Simulation summary

1. GaSb(110) on hexagonal MoTe₂(0001): r2SCAN+rVV10 work of separation 0.236 J/m², shortest distance across 3.74 Å, interface dipole -0.0136 eV
2. HfGe₂(010) on SrTiO₃(100): r2SCAN+rVV10 (remark: this method failed a lab check: work of separation) work of separation 2.35 J/m²
3. rhombohedral WTa₃C₃ [R3m], partner: Cu(111), face: (0 0 1): DFT-r2SCAN work of adhesion to Cu(111) by r2SCAN 3.95 J/m²
4. Cs(100) on HfB₁₂(111), lattice match 3: r2SCAN+rVV10 work of separation 1.11 J/m², shortest distance across 2.96 Å, contact potential -3.33 eV
5. Y₀.₅Bi₀.₅InO₃/KTa₀.₇₅Sb₀.₂₅O₃ heterojunction on a (001) KTa₀.₇₅Sb₀.₂₅O₃ substrate: a dielectric-dependent hybrid + SOC hole barrier from the first layer into the second 1.20 eV, calculated first layer's gap 4.19 eV, calculated second layer's gap 4.12 eV
6. cubic TaHf₃N [Pm3̄m]: DFT-r2SCAN formation energy -0.76 eV per atom
7. tetragonal In₂Cd₈Tl₃Te₅F₁₁ [P4̄m2]: DFT-HSE06 calculated band gap 1.45 eV
8. PdCoO₂(0001) on Al(111): r2SCAN+rVV10 work of separation 6.11 J/m², shortest distance across 2.48 Å, contact potential 0.429 eV